DFT results

1. O vacancy holding one H in amorphous Sn-Zn oxide (Sn:Zn = 1:2), charge state -1, H bonded to two Zn atoms (1.64 and 1.69 Å), closest O 2.37 Å away from H: DFT (r2SCAN) (remark: a learned potential made the glass; this method's wavenumbers just missed their lab check) highest harmonic wavenumber of H 1502 cm-1, Bader charge of H -0.44 e
2. α-cristobalite SiO2(101) with 2.4 OSiMe3 and 2.4 OH per nm², N atom (in F2N; bonded to 2 F, and to C of the surface) of reacted NF3 (split into CH3F2N (with CH3 from the slab, with no bond to the surface) and F (on Si)), coverage 0.61 per nm²: r²SCAN on r²SCAN+rVV10 geometries (remark: one of several forms of this termination; other products may be lower; less sure, as electrons probably drifted into a level that the hole pulls down) Bader charge of N (with the core hole, counting its charge) 0.06 e, adsorbate's gain of Bader electrons with the core hole (which overstates the charge transfer) 0.42
3. gas-phase dissociative ionization e⁻ + Si(vinyl)Cl → SiCl⁺ + C2H3 + 2 e⁻: CCSD(T)//ωB97X-D3(BJ) (remark: not checked against measurements) thermochemical threshold energy at 0 K 10.89 eV
4. rhombohedral YOF, Ru in an interstitial position (Ruᵢ), growth conditions chosen to minimise the dopant's formation energy, Ru chemical potential 0 eV referenced to the element: r²SCAN with HSE06 band edges (remark: a lower state may be missing; an unsure finite-size correction; not checked against measurements) formation energy with Fermi level at valence band top (charge +5) -4.75 eV, formation energy with Fermi level at valence band top (charge +4) -4.36 eV, formation energy with Fermi level at valence band top (charge +3) -3.79 eV
5. polar o-phase (Pca21) HfO₂ (101) film with 8 layers of metal ions and vacuum on both sides, biaxially strained by -1.5%, positive and negative faces capped with OH⁻ and H⁺ respectively, 1 of each per 35 Å² cell, polar axis [001]: PBEsol on r²SCAN+rVV10 geometries (remark: not checked against measurements; sensitive to the arrangement of H) vacuum level at the polarization's positive face minus that at its negative face 0.10 eV
6. CCHCHCHC* → CCHCHCC* + H* on Mo(110): r²SCAN+rVV10//rev-vdW-DF2 (remark: the same calculation in rev-vdW-DF2 missed its lab check) activation barrier from the adsorbed reactant 0.59 eV
7. Te-substituted 4H-SiC (P63mc, 2.78% of Si atoms replaced, dopant density 1.3×10²¹ cm⁻³), periodic array of neutral dopants, site beside 4 C (quasi-cubic), at the undoped r2SCAN lattice, lowest competing form, moved to the site beside 4 C (hexagonal), site symmetry 3m: DFT (r2SCAN) (remark: not checked against measurements) energy relative to the preferred form with site symmetry m 0.09 eV, mean nearest-neighbor distance of Te 2.121 Å, shortest nearest-neighbor distance of Te 2.069 Å, longest nearest-neighbor distance of Te 2.276 Å, displacement of Te from the lattice site 0.36 Å
8. a-InGaZnO₄ (low density, 4.75 g/cc), O atom (bonded to 2 Ga and 1 Zn; 3.43 Å from the defect) at an O vacancy (charge 0; the missing O was bonded to 2 In, 1 Ga and 1 Zn; nearest metals Ga at 2.0 Å, Zn at 2.5 Å, In at 2.6 Å, In at 2.9 Å and Zn at 3.3 Å): DFT (r2SCAN) (remark: such values missed their lab check; a learned potential made the glass) quadrupole coupling C_Q of ¹⁷O 4.35 MHz, field-gradient asymmetry η 0.18
9. rutile PtO₂, relaxed using the r2SCAN functional: LAK (remark: it has a gap, or nearly one, in some functional, so may be no metal; the lattice has imaginary phonons at 295 K in one or more functionals) product ρλ of resistivity and mean free path (constant mean free path, along a) 63.6 ×10⁻¹⁶ Ω m², product ρλ of resistivity and mean free path (constant mean free path, along c) 63.6 ×10⁻¹⁶ Ω m², product ρλ of resistivity and mean free path (constant mean free path, from the conductivity's mean over directions) 63.6 ×10⁻¹⁶ Ω m²
10. bixbyite In2O3 (Ia-3), Na on In's site, in its lowest form at each charge: DD-r²SCAN (remark: not checked against measurements) relaxation volume (charge 0) 2.2 Å³, slope of the formation energy with tensile biaxial strain in the (001) plane (charge 0, minimum over orientations) -97 meV/%, slope of the formation energy with tensile biaxial strain in the (001) plane (charge 0, maximum over orientations) 101 meV/%, slope of the formation energy with tensile strain under uniaxial stress along [110] (charge 0, minimum over orientations) -34 meV/%, slope of the formation energy with tensile strain under uniaxial stress along [110] (charge 0, maximum over orientations) 83 meV/%
11. Y₅Al₃C₄ (P4/mbm, no. 127), relaxed using the r2SCAN functional: r²SCAN + Boltzmann transport with a constant mean free path (remark: not checked against measurements) transverse orbital magnetoresistance Δρ/ρ (averaged over three axes, with field times mean free path at 100 T nm) 1.4 %, transverse orbital magnetoresistance Δρ/ρ (averaged over three axes, with field times mean free path at 1000 T nm) 39 %, longitudinal orbital magnetoresistance Δρ/ρ (averaged over three axes, with field times mean free path at 100 T nm) 0.41 %, longitudinal orbital magnetoresistance Δρ/ρ (averaged over three axes, with field times mean free path at 1000 T nm) 8.0 %
12. Rh (Fm-3m, no. 225), free-standing (111) nanofilm (thickness 1.76 nm), conduction along [1-21] at 300 K, 8 atomic planes thick: DFT (r2SCAN) (remark: not checked against measurements; the relaxation wasn't fully converged; magnetic here, unlike the bulk, perhaps spuriously; its moments are unsure; functionals differ widely on its moments) ballistic conductance per width 40.1 G₀/nm, ballistic conductance per cross-sectional area 1.77 ×10¹⁵ S/m², ratio to the bulk's ballistic conductance per area 0.767, ratio to the bulk's conductivity (at the same constant relaxation time) 0.638, share of the ballistic conductance in the majority spin channel 50 %